Relaxed structures from a DFT study of these cases:
- a Si vacancy with added 2 H near the interface of amorphous SiO2 on amorphous InGaZnO4
- a Si vacancy near the interface of amorphous SiO2 on amorphous InGaZnO4

They can include metastable forms and reference structures, such as a clean host or a free molecule. Learned potentials proposed many of the starting structures, and made any amorphous part.

A periodic cell (Ga20H2In20O150Si34Zn20, charge +3, net moment 1 μB), relaxed in HSE06:
246
Lattice="11 0 0 0 11 0 0 0 26.3236" pbc="T T T"
Si 9.278 10.13 0.054
O 4.662 10.325 0.148
O 7.586 9.997 0.168
O 9.717 0.586 0.434
O 6.684 1.926 0.401
Zn 0.445 5.827 0.515
O 1.554 7.501 0.501
Zn 8.81 2.192 0.552
O 4.627 3.794 0.558
Ga 6.233 0.188 0.691
O 2.146 2.516 0.739
O 2.007 10.434 0.835
In 5.389 5.828 0.885
O 9.548 6.069 0.99
O 6.662 7.473 1.083
O 9.996 9.087 1.108
In 8.632 7.634 1.837
Ga 0.894 8.817 1.803
Zn 3.017 3.896 1.946
O 9.077 3.282 2.137
In 1.865 1.049 2.206
O 1.067 4.782 2.16
O 6.025 10.877 2.48
Zn 4.589 9.472 2.613
O 4.325 5.458 2.671
Ga 10.703 3.672 2.83
O 2.715 8.512 2.771
O 10.962 7.609 3.078
O 5.986 2.901 3.209
O 0.696 10.297 3.193
O 0.454 2.086 3.366
Zn 7.849 2.583 3.387
O 3.46 10.992 3.367
O 3.132 2.585 3.462
O 8.152 8.61 3.604
Zn 3.684 7.059 3.672
Ga 5.553 4.574 3.793
Zn 0.808 6.012 3.765
Zn 7.443 10.38 3.754
O 7.004 5.69 3.922
In 5.005 1.265 3.998
Ga 2.241 9.806 4.085
O 8.549 0.958 4.202
O 5.117 8.321 4.221
O 10.38 4.617 4.466
In 10.614 0.666 4.634
Zn 6.847 7.496 4.78
In 9.94 8.294 4.757
O 2.389 6.253 4.888
Ga 2.518 2.232 5.17
O 6.234 10.969 5.246
In 8.427 5.017 5.324
O 1.607 0.667 5.51
O 4.774 4.62 5.476
O 7.32 3.25 5.606
O 2.547 9.106 5.706
O 8.614 7.02 5.815
O 10.001 10.05 5.778
O 4.195 1.861 5.925
Zn 5.079 9.419 5.904
Ga 3.12 5.054 6.136
O 0.187 7.225 6.128
In 7.829 1.225 6.24
O 1.906 3.636 6.27
Zn 10.913 3.813 6.261
O 10.088 2.014 6.364
Ga 1.923 7.583 6.511
Ga 5.698 3.578 6.759
O 6.213 8.05 6.902
O 9.493 4.89 7.26
In 2.045 10.561 7.277
O 3.078 6.398 7.395
Ga 9.955 6.768 7.449
O 4.23 10.206 7.508
O 6.186 1.871 7.553
Ga 4.538 1.03 7.659
O 6.627 4.965 7.705
Zn 9.868 10.027 7.711
O 7.858 10.764 7.879
O 4.173 3.919 8.009
Zn 5.412 6.565 8.007
Ga 7.421 8.885 7.998
O 8.773 2.321 8.201
O 9.151 8.263 8.24
O 1.685 8.671 8.216
Zn 10.669 1.794 8.316
O 0.331 0.017 8.44
O 2.788 1.337 8.355
Ga 2.553 3.167 8.52
Ga 8.078 4.074 8.499
O 0.715 3.397 8.791
O 0.324 6.304 8.767
Ga 6.977 1.066 9.249
In 2.26 7.003 9.393
O 4.423 7.542 9.406
O 5.121 0.633 9.6
Ga 10.816 4.805 9.638
In 4.707 9.564 9.64
O 6.76 8.954 9.715
O 6.986 2.978 9.776
Zn 5.183 3.852 9.902
O 8.966 4.946 9.895
Zn 0.85 9.565 9.927
O 3.283 3.12 10.332
O 6.068 5.608 10.605
O 2.85 10.101 10.67
O 10.179 10.138 10.733
In 3.07 1.128 10.794
O 3.182 5.853 10.826
O 7.708 0.466 10.869
In 8.272 9.386 11.069
Ga 7.834 5.709 11.178
Ga 4.741 6.743 11.2
O 1.327 8.025 11.163
O 9.758 2.38 11.319
O 0.536 4.918 11.339
Zn 2.441 4.277 11.617
Ga 10.44 0.706 11.667
O 8.546 7.311 11.673
O 1.188 1.297 11.834
In 7.749 2.422 11.755
O 4.73 8.542 11.921
O 5.64 2.623 12.093
Zn 10.565 3.7 12.511
In 0.452 6.729 12.527
O 7.732 4.482 12.574
In 2.65 8.976 12.603
O 3.573 1.2 12.914
O 4.743 5.932 13.173
Si 5.068 1.673 13.326
O 7.399 9.207 13.318
Ga 5.579 9.458 13.305
O 9.819 10.853 13.291
O 5.929 0.287 13.368
In 5.936 4.286 13.543
O 2.586 4.36 13.495
O 2.314 7.023 13.54
O 10.248 5.411 13.608
Zn 8.551 7.658 13.599
O 10.44 8.253 13.619
O 1.306 10.165 13.786
In 1.692 1.421 13.902
O 8.237 1.936 13.935
Zn 7.846 0.048 14.029
O 10.866 2.556 14.038
Si 3.257 5.747 13.953
Si 10.754 9.765 14.087
O 4.097 9.274 14.404
O 5.255 2.675 14.57
Si 9.478 2.418 14.875
Si 9.688 5.319 15.115
O 8.418 6.415 15.102
O 9.052 3.883 15.432
O 3.656 5.743 15.516
O 10.251 9.889 15.634
O 2.18 1.738 15.793
H 7.804 6.614 15.861
Si 4.138 9.639 16.012
O 9.792 1.439 16.115
O 5.396 10.644 16.132
O 10.825 5.693 16.165
O 7.867 10.797 16.366
O 2.804 10.317 16.569
Si 9.493 10.936 16.609
O 4.503 8.341 16.868
O 4.368 3.723 17.025
Si 3.6 5.127 17.012
O 6.844 7.155 17.043
Si 2.474 0.849 17.078
Si 6.478 0.208 17.182
O 6.26 1.793 17.345
O 2.056 5.011 17.478
Si 0.512 5.482 17.613
H 7.536 7.274 17.702
Si 5.385 7.399 17.818
O 3.748 1.371 17.942
Si 4.9 2.501 17.923
O 7.621 4.365 18.009
O 4.501 6.073 17.983
O 1.225 0.81 18.087
O 9.884 10.677 18.131
O 0.449 6.949 18.284
O 10.638 4.433 18.469
O 6.434 10.505 18.627
O 7.494 5.186 18.863
Si 10.917 0.616 18.989
O 10.099 1.983 19.223
O 5.868 8.051 19.221
O 5.276 3.04 19.398
O 2.528 7.992 19.556
Si 1.067 7.311 19.724
Si 10.38 3.472 19.751
Si 5.845 9.581 19.823
O 4.285 9.848 20.143
O 3.11 4.056 20.415
O 0.302 10.955 20.388
O 0.115 8.346 20.507
O 1.22 5.945 20.552
O 0.687 3.402 20.682
Si 4.677 3.824 20.666
O 9.145 4.004 20.662
Si 3.296 8.739 20.778
O 5.303 5.307 20.86
Si 1.741 4.528 21.098
O 6.636 9.801 21.195
Si 0.605 9.675 21.308
O 4.062 7.607 21.65
O 2.18 9.511 21.651
O 4.922 2.975 22.01
Si 5.02 6.369 22.046
Si 8.815 3.936 22.244
O 6.463 6.959 22.419
O 7.508 3.039 22.511
O 1.899 4.696 22.686
O 10.83 9.821 22.694
Si 6.728 10.374 22.732
O 8.892 8.044 22.801
O 6.055 0.833 22.868
O 8.551 5.411 22.907
Si 6.085 2.429 22.983
O 10.141 3.401 22.992
O 8.319 10.603 22.976
Si 7.87 6.863 23.164
O 4.348 5.55 23.299
Si 9.414 9.489 23.348
O 6.092 9.387 23.822
Si 2.905 5.05 23.882
O 5.751 2.898 24.504
Si 10.538 3.46 24.559
O 2.362 6.342 24.716
O 2.94 3.696 24.792
O 7.609 6.901 24.779
O 0.694 2.375 24.856
O 9.627 9.482 24.942
O 10.864 4.955 25.141
O 2.797 9.103 25.086
O 2.925 0.919 25.155
O 9.097 3.215 25.301
Si 2.207 2.379 25.437
In 8.692 5.288 25.646
In 6.226 8.43 25.575
Si 2.75 7.581 25.685
Si 3.085 10.48 25.921
Si 5.922 3.241 26.069
O 4.31 7.303 26.153
O 6.855 4.572 26.304
